[PBEsol] Nb6Mn5Ru (Immm), (001) surface, 6.5 Å film: surface energy = 2.9 J/m2
[PBEsol] Sc5O2 (No. 2), molybdenum substitutional on scandium (Mo_Sc) (site 3 of 3), substituted fraction x = 1/20: substitutional energy = 1.5 eV